DFT results

[r2SCAN] Co1 Pt1 Sc1 Sn1 (space group F-43m): reflectivity (450 nm) = 43 %, reflectivity (550 nm) = 58 %, reflectivity (633 nm) = 58 %, reflectivity (650 nm) = 57 %
[r2SCAN] Bi1 O6 Sb1 Zn2 (space group R3): linear pressure coefficient of Eg = -5.3 meV/GPa, calculated V(dE_g/dV) = 0.51 eV, bulk modulus = 96.7 GPa